triclinic IrPtPd4Ge8 (No. 2)
functional: LDA
DOS near E_F (about ±0.4 eV): 0.331 states/eV per atom

YTiPt6 (P4/mmm), neutral Pt vacancy (next to 8 Pt and 4 Ti), 32-atom cell
functional: PBEsol
DOS near E_F (about ±0.4 eV): 0.484 states/eV per atom

orthorhombic SrPd2As2P2 (No. 71)
functional: optB88-vdW
DOS near E_F (about ±0.4 eV): 0.308 states/eV per atom

trigonal Ga3N2As (No. 156), neutral nitrogen vacancy (site 3 of 4), periodic cell with 36 atoms
functional: PBEsol
DOS near E_F (about ±0.4 eV): 0.196 states/eV per atom

monoclinic TaVPt2 (No. 12)
functional: r²SCAN
DOS near E_F (about ±0.4 eV): 0.795 states/eV per atom
formation energy referenced to the Pmma phases of VPt and TaPt: -8.805 meV atom⁻¹

hexagonal YPd6Ga4 (No. 187), neutral gallium vacancy (9-fold site), periodic cell with 33 atoms
functional: AM05
DOS near E_F (about ±0.4 eV): 0.406 states/eV per atom

cubic Sr6Mg2N (No. 225)
functional: LDA
DOS near E_F (about ±0.4 eV): 0.975 states/eV per atom

SrPt2Zn3 (P6/mmm)
functional: r²SCAN+D3(BJ)
DOS near E_F (about ±0.4 eV): 0.357 states/eV per atom

monoclinic Mg2Pt3Pd2 (No. 12)
functional: r²SCAN
DOS near E_F (about ±0.4 eV): 0.589 states/eV per atom

orthorhombic Ag4AlGa (No. 26)
functional: WC
DOS near E_F (about ±0.4 eV): 0.279 states/eV per atom

La2RhCo3As4 (C222), Mn substituting for Co (5-fold site), 1 in 9
functional: r²SCAN
DOS near E_F (about ±0.4 eV): 0.558 states/eV per atom
near-E_F spin polarization: -4.26 %
total spin moment m_s of the cell: 7.208 μB
largest atomic spin magnetic moment: 3.603 μB

A15 Mo3Al, arsenic at the molybdenum position, 1/24 substitution
functional: r²SCAN-L
DOS near E_F (about ±0.4 eV): 0.531 states/eV per atom

Ir3RhAl6 (P3m1), neutral Al vacancy (site 3 of 6), 30-atom cell
functional: vdW-DF2
DOS near E_F (about ±0.4 eV): 0.472 states/eV per atom

orthorhombic Au3Cu (No. 59), nickel at the gold position (site 2 of 2), 1/24 substitution
functional: PBEsol
DOS near E_F (about ±0.4 eV): 0.340 states/eV per atom

C15 ScNi2, magnesium at the scandium position, 1/8 substitution
functional: r²SCAN
remark: doubtful: the average over energy may be far from the value at the Fermi level itself, and can even change the other way
DOS near E_F (about ±0.4 eV): 0.790 states/eV per atom

orthorhombic Yb2Co3NiSi4 (No. 21)
functional: r²SCAN
DOS near E_F (about ±0.4 eV): 0.510 states/eV per atom
formation energy referenced to the I4/mmm phases of YbNi2Si2 and YbCo2Si2: 8.784 meV atom⁻¹

cubic ErPd2In (No. 225)
functional: PBEsol
DOS near E_F (about ±0.4 eV): 1.606 states/eV per atom
near-E_F spin polarization: -68.74 %
largest atomic spin magnetic moment: 2.621 μB

tetragonal Sc6ZrSe8 (No. 139), sulfur at the selenium position (6-fold site), 1/16 substitution
functional: HSE06
DOS near E_F (about ±0.4 eV): 0.394 states/eV per atom

tetragonal Sc4Mn4PbSi3 (No. 107)
functional: HSE06
DOS near E_F (about ±0.4 eV): 0.319 states/eV per atom
near-E_F spin polarization: -43.24 %
largest atomic spin magnetic moment: 4.162 μB
formation energy referenced to the P4/nmm phases of ScMnPb and ScMnSi: 39.60 meV atom⁻¹

tetragonal FePd2Au (No. 123)
functional: PBEsol
DOS near E_F (about ±0.4 eV): 0.701 states/eV per atom
near-E_F spin polarization: -52.63 %
largest atomic spin magnetic moment: 3.079 μB

orthorhombic AgInSbS4 (No. 74)
functional: r²SCAN
DOS near E_F (about ±0.4 eV): 0.307 states/eV per atom

RhPb2 (I4/mcm)
functional: HSE06
DOS near E_F (about ±0.4 eV): 0.449 states/eV per atom

monoclinic Ti2V4MoWSi4 (No. 8)
functional: PBEsol
DOS near E_F (about ±0.4 eV): 0.723 states/eV per atom
isotropic shear modulus μ (Hill approximation): 59.24 GPa
VRH-averaged elastic modulus E: 161.1 GPa
maximum zone-centre vibrational frequency of the computational cell: 401.4 cm⁻¹
formation energy referenced to the Amm2 phases of TiV2WSi2 and TiV2MoSi2: 0.139 meV atom⁻¹
ν (Hill average): 0.360

rhombohedral RuMn3S6 (No. 148), zinc at the manganese position (site 1 of 2), 1/9 substitution
functional: WC
remark: not the ground state; doubtful: the result may owe much to the strain of another method's geometry
DOS near E_F (about ±0.4 eV): 0.595 states/eV per atom
near-E_F spin polarization: 16.20 %
total spin moment m_s of the cell: 27.05 μB
largest atomic spin magnetic moment: 3.623 μB

TaPtSe2Te2 (P-3m1), As substituting for Se, 1 in 8
functional: optB88-vdW
DOS near E_F (about ±0.4 eV): 0.418 states/eV per atom

triclinic AuCuSn2 (No. 1)
functional: r²SCAN+D3(BJ)
DOS near E_F (about ±0.4 eV): 0.355 states/eV per atom

tetragonal Sr2Mg5Si3 (No. 99)
functional: r²SCAN
DOS near E_F (about ±0.4 eV): 0.245 states/eV per atom

hexagonal Sr2Ag3In6 (No. 189)
functional: AM05
DOS near E_F (about ±0.4 eV): 0.405 states/eV per atom

rhombohedral Sc8Si3Te4Se (No. 166), tungsten at the scandium position (next to 3 Si and 3 Te), 1/16 substitution
functional: r²SCAN
DOS near E_F (about ±0.4 eV): 0.386 states/eV per atom

Mg2TaPd9 (P4/mmm)
functional: HSE06
DOS near E_F (about ±0.4 eV): 0.458 states/eV per atom

KNa2NiO2 (I4/mmm), Fe substituting for Ni, 1 in 5
functional: optB88-vdW
DOS near E_F (about ±0.4 eV): 0.460 states/eV per atom
near-E_F spin polarization: -98.04 %
total spin moment m_s of the cell: 7 μB
largest atomic spin magnetic moment: 2.720 μB

monoclinic Au4Cu (No. 12), neutral gold antisite on the copper site, periodic cell with 30 atoms
functional: LDA
DOS near E_F (about ±0.4 eV): 0.282 states/eV per atom